LaVSe$_4$ (space group I4$_1$/a, No. 88) by optPBE-vdW → harmonic average of the effective mass of holes over crystal directions 1.228 mₑ, Hill shear modulus 12.52 GPa, Young's modulus (Voigt–Reuss–Hill average) 34.73 GPa, elastic constant C$_{11}$ 72.28 GPa, elastic constant C$_{12}$ 42.87 GPa
C$_2$H$_9$N$_4$O$_4$As (space group Cc, No. 9) by r2SCAN+rVV10 (remark: doubtful) → harmonic average of the effective mass of holes over crystal directions 4.156 mₑ